DFT results

compound, symmetry, system, theory, result
cubic Ba4MgSb3O12, Im-3m, (1 0 0) face, r2SCAN meta-GGA, surface energy σ 0.88 J/m2
V7O12, R-3, -, r2SCAN meta-GGA, cell volume per atom 9.6 Å3/atom